Simulation summary

Compound; Space group; System; Theory; Calculated gap between filled and empty levels [eV]
reidite (ZrSiO4); I41/a; carbon replacing oxygen, 1/16 substitution; DFT (LDA); 0.271
ThCr2Si2-type BaCu2S2; -; lanthanum replacing barium, 1/5 substitution; DFT-PBEsol; 0.000
monoclinic zirconium titanium tin sulfide Zr2TiSnS8; P2/m; -; DFT (LDA); 0.000
trigonal Zr3S2Se4; P3m1; phosphorus replacing sulfur (site 2 of 2), 25% P substitution; HSE06+D3(BJ); 0.000